{"formula": "CCCC(CF)O adsorbed on Al-terminated θ-CuAl2(001)", "xc": "r2SCAN+rVV10//rev-vdW-DF2", "remark": "the same calculation in rev-vdW-DF2 missed its lab check; the surface itself rearranges", "formation energy ΔE_f with respect to gaseous CH4, H2O, HF and H2 [eV]": 9.08}
{"formula": "InGaZnO4", "sg": "P2/m", "case": "Si on Ga's site next to a vacancy of Ga, Ga and Zn ordered in rows, charge -2, C1 symmetry, local vibrational mode: the highest of 4, mainly a stretch of O-Si", "xc": "DFT (r2SCAN)", "remark": "its lab check passed, but had no case like this", "harmonic wavenumber [cm-1]": 976, "harmonic vibrational frequency with silicon-30 substituted for the defect's silicon-28 atom [cm-1]": 963, "harmonic LVM frequency with one ¹⁶O located 1.61 Å from the defect Si replaced by ¹⁸O [cm-1]": 949}